Computed values

PtSnVSe₆ (space group Cm), 2D slab, 2 layers / r²SCAN / net magnetic moment 0.11 μB per atom
(100)-oriented Zn₃Sr surface (space group C2/m), 10.6 Å film / PBEsol / surface energy 0.77 J/m²
(100)-oriented CuCa₂O₂Cl₂ surface (space group I4/mmm), 9.6 Å film / r²SCAN (remark: doubtful) / work function 4.53 eV
6H-ZnS, Te substituting for S (site 1 of 3), 1 in 24 / HSE06 / computed widest gap near the Fermi level 2.739 eV / computed gap between filled and empty levels 2.739 eV [measured: undoped ZnS (6H, P63mc): band gap 3.84 eV]